Simulation summary

compound  case  theory  remark  quadrupole coupling C_Q of ⁶⁷Zn [MHz]
amorphous phase of InGaZnO4 (270 K/ps quench)  Zn atom (bonded to 4 O; 3.91 Å from the defect) at an O vacancy holding two H (charge 0; as two H on metals; the missing O was bonded to 2 In, 1 Ga and 1 Zn; nearest metals Ga at 1.8 Å, In at 2.2 Å, In at 2.3 Å, Zn at 2.3 Å and In at 3.6 Å)  HSE06 on r2SCAN geometries  such values missed their lab check; a learned potential made the glass  27.9